{"compound": "monoclinic HfO2", "space_group": "P21/c", "system": "Nb on Hf's site next to a vacancy of O, charge +2, spin 1/2, on the O site with 3 Hf at a mean 2.08 Å, about C1 symmetry, nucleus: Hf with 7 O at 2.04 to 2.30 Å, 3.48 Å from the atom with the most spin", "method": "HSE06", "remark": "hardly checked against measurements for such a metal; the isotropic part lacks core polarization", "isotropic ¹⁷⁷Hf hyperfine coupling a [MHz]": 19.9, "axial ¹⁷⁷Hf hyperfine coupling b (A∥ = a + 2b) [MHz]": 0.85}